[PBE] FeLaBa2O6 (#225) (remark: doubtful): m_h* (harmonic average over directions) = 1.702 m₀
[PET-OMat-S (machine-learned potential)] BiSbO2Te2 (Cmmm), at 6 GPa: average volume per atom = 22.4 A^3/atom
[PBEsol] Pd4DyLi (#216), (001) in-plane biaxial strain of -0.75%: average volume per atom = 17.0 A^3/atom
[PBE] LuHf (#187), cell parameters taken from HfZr: near-Fermi-level density of states (DOS, window half-width ≈ 0.2 eV) = 1.226 states/eV per atom, average Fermi velocity = 2.822 10⁵ m/s
[PBE] Mn4Co8Ga3Ge (R-3m): average volume per atom = 11.7 A^3/atom
[mBJ] LiMg6CrO8 (P4/mmm): net magnetic moment μ = 0.19 μB/atom
[r²SCAN] SnMgSeTe (P3m1): m_h* (harmonic average over directions) = 0.174 m₀
[LDA] cubic perovskite BaRuO3 (Pm-3m): near-Fermi-level density of states (DOS, window half-width ≈ 0.2 eV) = 0.804 states/eV per atom, spin polarization ratio near the Fermi energy = 2.75 %, largest single-site spin moment (m_max) = 0.600 μB
[optB88-vdW] W2Nb3Si3 (#193) (remark: doubtful: it includes the strain energy of another functional's geometry): enthalpy of formation = -0.33 eV/atom
[MACE-MPA-0 (machine-learned potential)] Al3FeCo2Ni2 (I4mm), +1.6% uniaxial strain along [100]: average volume per atom = 11.9 A^3/atom
[r²SCAN] rock-salt indium arsenide: near-Fermi-level density of states (DOS, window half-width ≈ 0.2 eV) = 0.542 states/eV per atom, average Fermi velocity = 7.884 10⁵ m/s, G_VRH = 32.48 GPa, E_Hill = 84.71 GPa, C11 = 145.0 GPa, C12 = 35.55 GPa [measured: InAs (F-43m): shear modulus = 28 GPa, Young's modulus = 76 GPa (polycrystal)]
[PBEsol] AlGaIn2P4 (#8), (001) in-plane biaxial strain of -1%: average volume per atom = 22.4 A^3/atom